Compound; Space group; Method; Incompressibility [GPa]
Al9Ni4Pt2; R3; GGA-PBEsol; 149